DFT results

Co2Ni3Al5 [P4/mmm], neutral Ni vacancy (site 2 of 2), 40-atom cell by DFT-PBEsol => average outward displacement of the defect's nearest neighbors -0.065 Å, largest atomic shift in the host crystal 0.065 Å
Si4C [C2], neutral point defect V_{C}, Si-rich environment, 40 atoms per supercell by DFT (r2SCAN) => E_f 2.74 eV
NaBa3IrO6 [R-3c] by DFT (r2SCAN) => electronic DOS in a window of about ±0.4 eV centered on the Fermi energy 0.328 states/eV per atom, DOS spin polarization near EF -94.63 %, maximum atom-resolved spin moment 0.955 μB
Na2KCsTe2 (10-10) surface [P-3m1], thickness t = 18.5 Å by DFT-PBEsol => IP 4.07 eV
AgAuMn (110) surface [I4mm], thickness t = 4.7 Å by DFT (r2SCAN) => WF 4.34 eV
PdF2-type CoF2, neutral point defect V_{Co}, calculated in a cell of 24 atoms by DFT (r2SCAN) (remark: not the ground state) => DOS spin polarization near EF -99.78 %, net magnetic moment of the simulation cell (spin only) 23 μB, maximum atom-resolved spin moment 2.953 μB
In4Ni2MgCa [Amm2] by PET-OMat-S (machine-learned potential) => GH 23.93 GPa, E_VRH 63.72 GPa, Poisson's ratio νH in the Hill approximation 0.331, aggregate compressional wave velocity VP 3.841 km/s, vt (polycrystal) 1.929 km/s, elastic-constant Debye temperature TD 234.6 K
SnMgO2 [Pmm2], two-dimensional crystal, 1 ML by DFT (LDA) => calculated E_gap 2.29 eV